PtSeTe [P-3m1], neutral Te interstitial, 24-atom cell, from the pure elements; r2SCAN+rVV10 (remark: doubtful: it includes the strain energy of another functional's geometry); defect formation energy: 2.98 eV
Mg₃Pt₁₂Bi [#123], neutral vacant platinum site (site 1 of 5), 32 atoms per supercell, pure elements as reference; PBEsol; defect formation energy: 2.24 eV
Ca₂PdIn [#123], neutral calcium antisite on the palladium site, 32 atoms per supercell, pure elements as reference; vdW-DF-cx (remark: doubtful: it includes the strain energy of another functional's geometry); defect formation energy: 1.92 eV
Ti₂Pd₂InSb [#43], neutral native palladium interstitial, 24 atoms per supercell, pure elements as reference; r2SCAN-L (remark: doubtful: it includes the strain energy of another functional's geometry); defect formation energy: 0.10 eV